crystal & symmetry & case & theory & remark & result \\
\hline
AlCo2RuC & P4/mmm & neutral antisite Co on the Ru sublattice, periodic cell with 30 atoms & PBEsol & - & density of states within about 0.4 eV of the Fermi level 0.683 states/eV per atom; spin polarisation near the Fermi level -13.00 %; net spin moment of the cell 4.025 μB; largest spin moment on one atom 0.381 μB \\
GaIn5Y6 & Cmmm & - & vdW-DF3-opt2 & - & density of states within about 0.4 eV of the Fermi level 0.618 states/eV per atom \\
WU2 & I4/mmm & - & PBEsol & - & density of states within about 0.4 eV of the Fermi level 2.077 states/eV per atom \\
AuSb2F12 & P-1 & neutral F vacancy (site 3 of 6), periodic cell with 30 atoms & r2SCAN+D3(BJ) & doubtful: a missing or small moment may come from starting with too little spin, or none & density of states within about 0.4 eV of the Fermi level 0.192 states/eV per atom \\
tetragonal diiron boride & I4/mcm & Pb atom occupying a Fe lattice site, 1 out of 16 & HISS & - & density of states within about 0.4 eV of the Fermi level 0.214 states/eV per atom; spin polarisation near the Fermi level -16.42 %; net spin moment of the cell 40.21 μB; largest spin moment on one atom 3.057 μB \\
Ga2AgPtSr & Cmme & Cd atom occupying an Ag lattice site, 1 out of 6 & PBEsol & - & density of states within about 0.4 eV of the Fermi level 0.510 states/eV per atom \\
Ca5Au4In & P4/mmm & - & SCAN+rVV10 & - & density of states within about 0.4 eV of the Fermi level 0.530 states/eV per atom \\
NiIn6 & P4/mmm & Al substituting for In (site 3 of 3), 1 in 24 & HSE06 & - & density of states within about 0.4 eV of the Fermi level 0.412 states/eV per atom \\
La5Ag2Sb & I4/mcm & Li substituting for Ag, 1 in 8 & r²SCAN & - & density of states within about 0.4 eV of the Fermi level 1.166 states/eV per atom \\
ScRh6P4 & P-6 & Pt substituting for Rh (11-fold site), 1 in 18 & LDA & - & density of states within about 0.4 eV of the Fermi level 0.453 states/eV per atom \\
Ta2W3 & P4/mmm & Ti substituting for W (site 3 of 4), 1 in 24 & r2SCAN+SOC & - & density of states within about 0.4 eV of the Fermi level 0.657 states/eV per atom \\
Ga3ZnAu4La2 & P-4m2 & In atom occupying a Ga lattice site (5-fold site), 1 out of 12 & vdW-DF3-opt1 & - & density of states within about 0.4 eV of the Fermi level 0.582 states/eV per atom \\